Q: What does DFT-PBEsol give for the Cu-Pt-Ni-Al compound CuPtNi2Al2 (Amm2)?
A: The density of states within about 0.2 eV of the Fermi level is 0.434 states/eV per atom.